At the rev-vdW-DF2 level, an ordered monolayer of the carboxylic acid C11H5F17O2 (R-COOH → RCOO* + H*, R = 1H,1H,2H,2H-perfluorodecyl, H* on a surface anion) on adsorbate-free α-Al$_{2}$O$_{3}$(0001) (remark: this kind of calculation missed its lab check; at one density or more, includes a rearrangement of the surface; at one density or more, a surface atom has sunk, which raises the work function, and another form may be as low) shows a packing density with the lowest energy per molecule (out of 2.04, 2.56 and 3.41) of 2.04 molecules/nm².
According to rev-vdW-DF2, an ordered monolayer of the thiol C6H6S (R-SH → RS* + ½ H2, R = phenyl) on bare Mo(110) surface (remark: this kind of calculation missed its lab check) has a packing density with the lowest energy per molecule (out of 3.58, 4.09 and 4.77) of 3.58 molecules/nm².
At the BEEF-vdW on rev-vdW-DF2 geometries level, an ordered monolayer of the amine C6H7N (R-NH2 → RNH2*, R = phenyl) on bare W(110) surface (remark: this kind of calculation missed its lab check) shows a packing density with the lowest energy per molecule (out of 3.54, 4.04 and 4.72) of 3.54 molecules/nm².
According to rev-vdW-DF2, an ordered monolayer of the thiol C6H5F9S (R-SH → RS* + H*, R = 1H,1H,2H,2H-perfluorohexyl, H* on a surface anion) on bare Cu$_{2}$O(111) surface (remark: this kind of calculation missed its lab check; a non-stoichiometric surface may be more stable; at one density or more, includes a rearrangement of the surface) has a packing density with the lowest energy per molecule (out of 1.61, 2.15 and 3.23) of 1.61 molecules/nm².
According to r2SCAN+rVV10 on rev-vdW-DF2 geometries, an ordered monolayer of the aminosilane C15H35NOSi (O-H* + R-SiMe2(NMe2) → O-SiMe2R* + HNMe2, R = 11-hydroxyundecyl) on hydroxylated α-quartz SiO$_{2}$(0001) (9.7 geminal silanols/nm²) (remark: this kind of calculation missed its lab check) has a packing density with the lowest energy per molecule (out of 1.95, 2.44 and 3.25) of 1.95 molecules/nm².
At the rev-vdW-DF2 level, an ordered monolayer of the phosphonic acid C12H24F3O3P (R-PO(OH)2 → RPO3H* + H*, R = 12,12,12-trifluorododecyl, H* on a surface anion) on bare (001) surface of the monoclinic polymorph of WO$_{3}$ (remark: this kind of calculation missed its lab check; at one density or more, protons moved, so the layer isn't quite the equation's product) shows a packing density with the lowest energy per molecule (out of 1.84 and 3.69) of 1.84 molecules/nm².
At the rev-vdW-DF2 level, an ordered monolayer of the carboxylic acid C19H38O2 (R-COOH → RCOO* + ½ H2, R = octadecyl) on bare Ta(110) (remark: this kind of calculation missed its lab check; at one density or more, a carboxylate has bent over, and binds through its carbon too) shows a packing density with the lowest energy per molecule (out of 3.72, 4.35 and 5.21) of 4.35 molecules/nm².
According to r2SCAN+rVV10 on rev-vdW-DF2 geometries, an ordered monolayer of the amine C8H19N (R-NH2 → RNH2*, R = octyl) on bare (001) surface of the monoclinic polymorph of HfO$_{2}$ (remark: this kind of calculation missed its lab check; at one density or more, includes a rearrangement of the surface) has a packing density with the lowest energy per molecule (out of 2.53 and 3.79) of 2.53 molecules/nm².
At the r2SCAN+rVV10 on rev-vdW-DF2 geometries level, an ordered monolayer of the phosphonic acid C12H27O3P (R-PO(OH)2 → RPO3H* + ½ H2, R = dodecyl) on bare Co(0001) surface (remark: this kind of calculation missed its lab check) shows a packing density with the lowest energy per molecule (out of 3.17, 3.81 and 4.76) of 3.81 molecules/nm².
At the r2SCAN+rVV10 on rev-vdW-DF2 geometries level, an ordered monolayer of the phosphonic acid C4H11O3P (R-PO(OH)2 → RPO3H* + ½ H2, R = butyl) on bare Cu(111) surface (remark: this kind of calculation missed its lab check) shows a packing density with the lowest energy per molecule (out of 3.64, 4.55 and 5.21) of 4.55 molecules/nm².
According to optB88-vdW on rev-vdW-DF2 geometries, an ordered monolayer of the phosphonic acid C10H6F17O3P (R-PO(OH)2 → RPO3H* + ½ H2, R = 1H,1H,2H,2H-perfluorodecyl) on bare Ag(111) surface (remark: this kind of calculation missed its lab check) has a packing density with the lowest energy per molecule (out of 2.32, 2.78 and 3.47) of 3.47 molecules/nm².
According to r2SCAN+rVV10 on rev-vdW-DF2 geometries, an ordered monolayer of the thiol C4H10S (R-SH → RS* + H*, R = butyl, H* on a surface anion) on bare wurtzite ZnO(10-10) (remark: this kind of calculation missed its lab check) has a packing density with the lowest energy per molecule (out of 2.98, 3.98 and 4.47) of 2.98 molecules/nm².
According to BEEF-vdW on rev-vdW-DF2 geometries, an ordered monolayer of the amine C4H11N (R-NH2 → RNH2*, R = butyl) on bare Ru(0001) surface (remark: this kind of calculation missed its lab check) has a packing density with the lowest energy per molecule (out of 3.97, 4.54 and 5.29) of 4.54 molecules/nm².
At the r2SCAN+rVV10 on rev-vdW-DF2 geometries level, an ordered monolayer of the amine C18H39N (R-NH2 → RNH2*, R = octadecyl) on bare ($\bar{1}$11) surface of the monoclinic polymorph of ZrO$_{2}$ (remark: this kind of calculation missed its lab check) shows a packing density with the lowest energy per molecule (out of 2.25 and 4.51) of 2.25 molecules/nm².
According to rev-vdW-DF2, an ordered monolayer of the thiol C8H18S (R-SH → RS* + H*, R = octyl, H* on a surface anion) on bare rutile TiO2(110) (remark: this kind of calculation missed its lab check; sensitive to the slab's thickness; at one density or more, not every molecule is bonded to the surface; at one density or more, protons moved, so the layer isn't quite the equation's product) has a packing density with the lowest energy per molecule (out of 2.61, 3.49 and 5.23) of 2.61 molecules/nm².
According to r2SCAN+rVV10 on rev-vdW-DF2 geometries, an ordered monolayer of the phosphonic acid C6H7O3P (R-PO(OH)2 → RPO3* + H2, R = phenyl) on bare TiN(100) surface (remark: this kind of calculation missed its lab check) has a packing density with the lowest energy per molecule (out of 3.2, 3.74 and 4.48) of 3.20 molecules/nm².